Simulation summary

gas-phase reaction TeHMe → TeH + Me
functional: a collision-limit estimate on r2SCAN-D4//PBE0-D3(BJ)
remark: not checked against measurements; spin-orbit coupling is treated only roughly
log₁₀ of the upper-bound high-pressure-limit rate coefficient in s⁻¹ at 200 °C: -5.5
log₁₀ of the upper-bound high-pressure-limit rate coefficient in s⁻¹ at 300 °C: -1.6
log₁₀ of the upper-bound high-pressure-limit rate coefficient in s⁻¹ at 400 °C: 1.1